Experiment gives SnSO4 (Pnma) a formation enthalpy of -887 kJ/mol. According to DFT (PBE), SnSO4 in C222_1 has an E_form of -1.33 eV atom⁻¹.

According to DFT (r2SCAN), Ni3O4 (nickel oxide) in C2/m has a density ρ of 5.73 g/cc, a cohesion energy of 4.58 eV atom⁻¹ and a N(E_F) of 0.426 per eV per atom.